Crystal & Space group & System & Theory & Remark & Change of the net moment by a vacancy [μB] \\
\hline
tetragonal intermetallic Tm₃RuZn₂ & No. 123 & neutral Va_Tm & r2SCAN & 4f moments left out & 0.00 \\
monoclinic silver zinc gallium sulfide AgZnGaS₃ & No. 8 & neutral Va_Ag & r²SCAN+rVV10 & - & 0.00 \\
iron(II) aluminate spinel & - & neutral Va_O & r2SCAN & - & 0.00 \\
Rb2HfSe3 & Cmcm & neutral Se vacancy & r²SCAN+rVV10 & - & 0.00 \\
scheelite-type yttrium vanadate & No. 88 & neutral Va_O & r2SCAN & - & 2 \\
rhombohedral ordered Mg₀.₈Zn₀.₂Se & No. 160 & neutral Va_Se & HSE06 & - & 0.00 \\
tetragonal intermetallic TiMnIr₂ & No. 123 & neutral Va_Mn & r2SCAN & - & 4.43 \\
HgWO4 & C2/c & neutral O vacancy & r2SCAN & - & 0.00 \\
YAl7N8 & Cm & neutral Al vacancy & r2SCAN & - & 1 \\
orthorhombic La₄SiO₂ & No. 63 & neutral Va_O & r2SCAN & - & -1.31 \\
orthorhombic intermetallic Ca₂Cu₂Ag & No. 65 & neutral Va_Cu & r2SCAN & - & 0.00 \\
cubic calcium molybdenum oxide Ca₆MoO₈ & No. 225 & neutral Va_O & r2SCAN & - & 2 \\
cubic intermetallic ScAu₂In & No. 225 & neutral Va_Au & r2SCAN & - & 0.00 \\
trigonal lutetium zirconium nitride LuZr₂N₃ & No. 164 & neutral Va_N & r2SCAN & - & 0.00 \\
orthorhombic erbium aluminum telluride Er₂AlTe & No. 63 & neutral Va_Al & r2SCAN & 4f moments left out & 0.00 \\
cubic sodium manganese oxide NaMn₇O₁₂ & No. 204 & neutral Va_O & r2SCAN & - & 2 \\
zircon lutetium vanadate & - & neutral Va_O & r2SCAN & - & 0.00 \\
monoclinic Ti₈ON₃ & No. 12 & neutral Va_N & r2SCAN & - & 0.00 \\
CaPbTe2 & P4/mmm & neutral Te vacancy & r²SCAN+rVV10 & - & 0.00 \\
NiWO4 & P2/c & neutral Ni vacancy & r²SCAN+U & - & 0.00 \\
hexagonal Ti₄SiN₂ & No. 194 & neutral Va_N & r2SCAN & - & -2.06 \\
PbBiO(AsO4) & C2/m & neutral O vacancy & r2SCAN & - & 0.00 \\
tetragonal copper(II) metaborate & No. 122 & neutral Va_O & r2SCAN & - & -0.96 \\
ε-indium(II) selenide & - & neutral Va_In & r²SCAN+rVV10 & - & 0.00 \\
ScTi4N5 & C2/m & neutral N vacancy & r2SCAN & - & 0.00 \\
triclinic copper nickel oxide CuNi₂O₄ & No. 2 & neutral Va_O & r2SCAN & - & 1.96 \\
orthorhombic praseodymium platinum oxide Pr₂PtO₄ & No. 64 & neutral Va_O & r2SCAN & 4f moments left out & 0.00 \\
monoclinic gadolinium bismuth oxide Gd₃BiO₃ & No. 12 & neutral Va_O & r2SCAN & - & 0.00 \\
cubic tetrafluorosilane & No. 217 & neutral Va_Si & r²SCAN+rVV10 & - & 0.00 \\
tetragonal intermetallic BaMg₂Ag₉ & No. 141 & neutral Va_Mg & r2SCAN & - & 0.00 \\
tetragonal CdIn₂GeN₄ & No. 121 & neutral Va_N & r2SCAN & - & 0.00 \\
tetragonal intermetallic WRu₂ & No. 141 & neutral Va_W & r2SCAN & - & 0.00 \\